Calculated properties

We ran DFT-r2SCAN on wurtzite Al0.83Sc0.17N doped with 8.33% Gd on the cation sites (zero external stress, random alloy modelled by one Al36Sc8Gd4N48 SQS) and found that its v_L along c at constant D is 8.62 km/s.

When zinc- and hafnium-codoped wurtzite AlN, with 25% and 25% of cation sites occupied, respectively (zero external stress, random alloy modelled by one Al24Zn12Hf12N48 SQS) is calculated with DFT-HSE06, the v_L along c at constant D is 6.31 km/s.

We ran DFT (LDA) on hexagonal wurtzite AlN with a cation-site Ti fraction of 2.08% and an anion-site C fraction of 2.08% (zero external stress, random alloy modelled by one Al47TiCN47 SQS) and found that its v_L along c at constant D is 10.81 km/s.

When wurtzite Al0.75Sc0.25N with La on 16.7% of the cation sites ((0001) film at 0% biaxial strain, one quasi-random Al28Sc12La8N48 cell) is calculated with r2SCAN+rVV10 (remark: not checked against measurements), the v_L along c at constant D is 7.63 km/s.